{"formula": "cubic Ga6La2Ni", "sg": "Fm-3m, no. 225", "xc": "SevenNet-0 (machine-learned potential)", "volume [Å³/atom]": 19.9}
{"formula": "orthorhombic ordered V3Te1.5Se0.5", "sg": "Amm2, no. 38", "xc": "r²SCAN+D3(BJ)", "volume [Å³/atom]": 18.4}
{"formula": "monoclinic HgO3Zn2", "sg": "C2/m, no. 12", "xc": "DFT-PBEsol", "volume [Å³/atom]": 11.9}
{"formula": "monoclinic Cu2InPd8", "sg": "C2/m, no. 12", "xc": "SevenNet-0 (machine-learned potential)", "volume [Å³/atom]": 15.4}
{"formula": "monoclinic Si8TaW3", "sg": "C2/m, no. 12", "xc": "DFT-r2SCAN", "volume [Å³/atom]": 13.7}
{"formula": "monoclinic AgGaP2S6", "sg": "C2, no. 5", "xc": "r²SCAN+D3(BJ)", "volume [Å³/atom]": 20.3}
{"formula": "monoclinic O8PbSn3", "sg": "Pm, no. 6", "xc": "DFT-r2SCAN", "volume [Å³/atom]": 12.1}
{"formula": "SrRhO4", "sg": "C2/c", "xc": "DFT-PBEsol", "remark": "doubtful", "volume [Å³/atom]": 14.4}
{"formula": "ZrRuCoAl", "sg": "Imm2", "xc": "DFT-r2SCAN", "volume [Å³/atom]": 14.5}
{"formula": "monoclinic C6Co2NP5Sr6", "sg": "Pm, no. 6", "xc": "r²SCAN+rVV10", "volume [Å³/atom]": 21.2}
{"formula": "monoclinic Al2Ni5Pd6Pt3", "sg": "C2, no. 5", "xc": "EAM (force field)", "volume [Å³/atom]": 13.7}
{"formula": "rhombohedral ordered In0.25Al0.75As0.75Sb0.25", "sg": "R3m, no. 160", "xc": "DFT-PBEsol", "volume [Å³/atom]": 25.8}